Simulation summary

| Compound | Space group | System | Theory | Remark | Average electron effective mass [m_0] |
|---|---|---|---|---|---|
| spinel Cr2MgO4 | - | - | SCAN | not the ground state | 1.03 |
| trigonal ZrHf2O6 | P-3m1 | - | PBEsol | - | 0.89 |
| SrSnO3 | P4/mbm | - | LDA | - | 0.29 |
| hexagonal BN | P-6m2 | (0001) plane strained biaxially by -1.5% | LDA | - | 0.81 |
| cubic Cs3Sb | Fm-3m | at 1 GPa | PBE | - | 0.37 |
| hexagonal Mo3WTe8 | P-6m2 | - | rev-vdW-DF2 | - | 0.54 |
| cubic K2TeCl6 | - | - | PBEsol | - | 0.51 |
| BiSbSeTe2 | - | sheet, +3.2% uniaxial strain in its plane, at right angles to a shortest lattice vector | RPBE+D3 | - | 0.10 |